Al2SrSiO3N2 (space group #19) was studied in r²SCAN, where its specific heat c_v at 298 K equals 0.595 J/(g K).
Within r²SCAN, Mg2(BO3)F (space group Pnma) is found to have a single-axis r.m.s. amplitude of vibration of B at 0 K of 5.0 pm, a single-axis r.m.s. amplitude of vibration of B at 300 K of 6.8 pm, a single-axis r.m.s. amplitude of vibration of O at 0 K of 5.4 pm, a single-axis r.m.s. amplitude of vibration of O at 300 K of 7.8 pm, a single-axis r.m.s. amplitude of vibration of F at 0 K of 5.6 pm and a single-axis r.m.s. amplitude of vibration of F at 300 K of 8.0 pm.